Calculated properties

PET-OMat-S (machine-learned potential) run on CaCu4Zn2 (I4/mmm, tetragonal) finished: single-crystal elastic constant C44 = 23.39 GPa, isotropic Poisson ratio (VRH) = 0.341, aggregate compressional wave velocity VP = 4.313 km/s, transverse elastic wave velocity in the polycrystal = 2.118 km/s, Debye temperature from elastic constants = 286.9 K
SevenNet-l3i5 (machine-learned potential) run on Co2ZnSi (P4/mmm) finished: single-crystal elastic constant C44 = 74.55 GPa, isotropic Poisson ratio (VRH) = 0.337, aggregate compressional wave velocity VP = 6.074 km/s, transverse elastic wave velocity in the polycrystal = 3.015 km/s, Debye temperature from elastic constants = 446.8 K
MACE-MPA-0 (machine-learned potential) run on LaMnRuP2 (I-4m2, tetragonal) (remark: doubtful: it relaxed to a cell whose proportions differ from the given one's by over 8%) finished: single-crystal elastic constant C44 = 34.96 GPa, isotropic Poisson ratio (VRH) = 0.301, aggregate compressional wave velocity VP = 4.517 km/s, transverse elastic wave velocity in the polycrystal = 2.411 km/s, Debye temperature from elastic constants = 312.8 K
HSE run on Sr3Ni (P6322) finished: single-crystal elastic constant C44 = 11.01 GPa, isotropic Poisson ratio (VRH) = 0.234, aggregate compressional wave velocity VP = 3.217 km/s, transverse elastic wave velocity in the polycrystal = 1.896 km/s, Debye temperature from elastic constants = 180.7 K
MACE-MPA-0 (machine-learned potential) run on ordered SrPbSTe0.75Se0.25 (R3m, rhombohedral) finished: single-crystal elastic constant C44 = 28.12 GPa, maximum phonon frequency at Γ (simulation cell) = 185.4 cm-1, SrPbSSe–SrPbSTe mixing energy (R3m endmembers as reference) = 8.877 meV/atom, isotropic Poisson ratio (VRH) = 0.254, aggregate compressional wave velocity VP = 3.368 km/s, transverse elastic wave velocity in the polycrystal = 1.933 km/s
MACE-MPA-0 (machine-learned potential) run on Co3PtCu3 (R3m) finished: single-crystal elastic constant C44 = 57.61 GPa, isotropic Poisson ratio (VRH) = 0.309, aggregate compressional wave velocity VP = 4.919 km/s, transverse elastic wave velocity in the polycrystal = 2.585 km/s, Debye temperature from elastic constants = 372.5 K
PET-OMat-S (machine-learned potential) run on Mn2SnF6 (P-31m, trigonal) finished: single-crystal elastic constant C44 = 28.80 GPa, isotropic Poisson ratio (VRH) = 0.343, aggregate compressional wave velocity VP = 4.700 km/s, transverse elastic wave velocity in the polycrystal = 2.301 km/s, Debye temperature from elastic constants = 307.3 K
PET-OMat-S (machine-learned potential) run on FePtPdNi (R3m, rhombohedral) finished: single-crystal elastic constant C44 = 65.69 GPa, isotropic Poisson ratio (VRH) = 0.296, aggregate compressional wave velocity VP = 4.563 km/s, transverse elastic wave velocity in the polycrystal = 2.457 km/s, Debye temperature from elastic constants = 341.6 K
EAM (force field) run on Ag2CuAl2 (R3m) finished: single-crystal elastic constant C44 = 29.88 GPa, isotropic Poisson ratio (VRH) = 0.355, aggregate compressional wave velocity VP = 4.644 km/s, transverse elastic wave velocity in the polycrystal = 2.201 km/s, Debye temperature from elastic constants = 292.8 K
PET-OMat-S (machine-learned potential) run on Fe3InSn2 (Cmmm, orthorhombic) (remark: not the ground state) finished: single-crystal elastic constant C44 = 50.22 GPa, isotropic Poisson ratio (VRH) = 0.253, aggregate compressional wave velocity VP = 4.576 km/s, transverse elastic wave velocity in the polycrystal = 2.630 km/s, Debye temperature from elastic constants = 331.5 K
PET-MAD-S 1.6 (machine-learned potential) run on CaPb2Te3 (P-3m1, trigonal) finished: single-crystal elastic constant C44 = 34.37 GPa, isotropic Poisson ratio (VRH) = 0.268, aggregate compressional wave velocity VP = 3.201 km/s, transverse elastic wave velocity in the polycrystal = 1.802 km/s, Debye temperature from elastic constants = 183.8 K
PET-OMat-S (machine-learned potential) run on Co4Ni (I4/m) finished: single-crystal elastic constant C44 = 138.9 GPa, isotropic Poisson ratio (VRH) = 0.264, aggregate compressional wave velocity VP = 5.724 km/s, transverse elastic wave velocity in the polycrystal = 3.239 km/s, Debye temperature from elastic constants = 484.6 K
PET-OMAD-S (machine-learned potential) run on ScPd2In2 (P-3m1, trigonal) finished: single-crystal elastic constant C44 = 36.98 GPa, isotropic Poisson ratio (VRH) = 0.320, aggregate compressional wave velocity VP = 4.384 km/s, transverse elastic wave velocity in the polycrystal = 2.255 km/s, Debye temperature from elastic constants = 279.2 K
r²SCAN run on Zn3Se2S (I-4m2, tetragonal) finished: single-crystal elastic constant C44 = 44.69 GPa, isotropic Poisson ratio (VRH) = 0.300, aggregate compressional wave velocity VP = 4.783 km/s, transverse elastic wave velocity in the polycrystal = 2.554 km/s, Debye temperature from elastic constants = 305.7 K
MACE-MPA-0 (machine-learned potential) run on Cr4AuGaC2 (P-6m2, hexagonal) finished: single-crystal elastic constant C44 = 58.62 GPa, isotropic Poisson ratio (VRH) = 0.322, aggregate compressional wave velocity VP = 5.529 km/s, transverse elastic wave velocity in the polycrystal = 2.835 km/s, Debye temperature from elastic constants = 417.9 K
GGA-PBEsol run on CsCaHCl2 (P4/mmm, tetragonal) finished: single-crystal elastic constant C44 = 15.51 GPa, isotropic Poisson ratio (VRH) = 0.249, aggregate compressional wave velocity VP = 3.998 km/s, transverse elastic wave velocity in the polycrystal = 2.310 km/s, Debye temperature from elastic constants = 256.0 K
MACE-MPA-0 (machine-learned potential) run on Sr2CuSi2O7 (P-421m, tetragonal) finished: single-crystal elastic constant C44 = 30.95 GPa, isotropic Poisson ratio (VRH) = 0.315, aggregate compressional wave velocity VP = 5.856 km/s, transverse elastic wave velocity in the polycrystal = 3.045 km/s, Debye temperature from elastic constants = 417.1 K
PET-OMat-S (machine-learned potential) run on La2Ni2Sn (P4/mbm, tetragonal) finished: single-crystal elastic constant C44 = 27.55 GPa, isotropic Poisson ratio (VRH) = 0.360, aggregate compressional wave velocity VP = 3.538 km/s, transverse elastic wave velocity in the polycrystal = 1.657 km/s, Debye temperature from elastic constants = 196.6 K
PET-OMat-S (machine-learned potential) run on Hf5MoRu4 (P4/mmm, tetragonal) finished: single-crystal elastic constant C44 = 69.48 GPa, isotropic Poisson ratio (VRH) = 0.301, aggregate compressional wave velocity VP = 4.732 km/s, transverse elastic wave velocity in the polycrystal = 2.523 km/s, Debye temperature from elastic constants = 324.6 K
PET-OMat-S (machine-learned potential) run on Ta2NbCN2 (P3m1, trigonal) finished: single-crystal elastic constant C44 = 167.6 GPa, isotropic Poisson ratio (VRH) = 0.245, aggregate compressional wave velocity VP = 6.813 km/s, transverse elastic wave velocity in the polycrystal = 3.961 km/s, Debye temperature from elastic constants = 585.0 K
PET-MAD-S 1.6 (machine-learned potential) run on Mo2Ga2C (P63/mmc, hexagonal) finished: single-crystal elastic constant C44 = 70.54 GPa, isotropic Poisson ratio (VRH) = 0.299
PET-OMat-S (machine-learned potential) run on Au2Ag7 (P-62m) finished: single-crystal elastic constant C44 = 11.86 GPa, isotropic Poisson ratio (VRH) = 0.402, aggregate compressional wave velocity VP = 3.235 km/s, transverse elastic wave velocity in the polycrystal = 1.312 km/s, Debye temperature from elastic constants = 168.8 K
PET-MAD-S 1.6 (machine-learned potential) run on La2Ni2O5 (P42/m, tetragonal) finished: single-crystal elastic constant C44 = 46.33 GPa, isotropic Poisson ratio (VRH) = 0.318, aggregate compressional wave velocity VP = 5.584 km/s, transverse elastic wave velocity in the polycrystal = 2.887 km/s, Debye temperature from elastic constants = 408.3 K
EAM (force field) run on Ti2PtAl3 (P63/mmc, hexagonal) (remark: doubtful: it relaxed to a cell whose proportions differ from the given one's by over 8%) finished: single-crystal elastic constant C44 = 17.43 GPa, maximum phonon frequency at Γ (simulation cell) = 422.6 cm-1, isotropic Poisson ratio (VRH) = 0.400, aggregate compressional wave velocity VP = 4.533 km/s, transverse elastic wave velocity in the polycrystal = 1.853 km/s, Debye temperature from elastic constants = 244.9 K